Simulation summary

crystal  space group  system  theory  substitution energy [eV]
chalcopyrite GaCuSe2  No. 122  Fe incorporated on the Ga sublattice (FeGa), 1/8 substitution  PET-OMat-S+D3(BJ) (machine-learned potential)  1.1